Calculated properties

Mo3Mn3Ir3SiGe2 (space group No. 44) / r²SCAN (remark: doubtful) / average nearest-neighbor distance around Ge (CN = 8) 2.634 Å
Zr4Si3GeTe2Se2 (space group Fmm2) / r²SCAN / average nearest-neighbor distance around Ge (CN = 8) 2.705 Å